## orthorhombic PtAgMo [Cmmm, #65]
PET-OMat-S (machine-learned potential) results
bulk modulus K: 161 GPa

## orthorhombic ordered Cd₀.₄Hg₀.₆S₀.₄Te₀.₆ [Imm2, #44]
r2SCAN results
formation energy per atom: -0.19 eV atom⁻¹

## NiCuAl [Imma], at 6 GPa
HSE06 results
volume: 12.0 Å³ per atom

## orthorhombic Hf₂AlLiO₆ [Pmm2, #25]
r2SCAN results
theoretical lowest direct band-gap energy E_dir: 3.160 eV